DFT results

1. orthorhombic Sn2S3Se (No. 44): HSE06@PBE theoretical direct band gap 1.461 eV
2. cubic Mg4TeO7 (No. 216), (001) biaxial strain, ε = -2.4%: GGA-PBEsol theoretical direct band gap 0.738 eV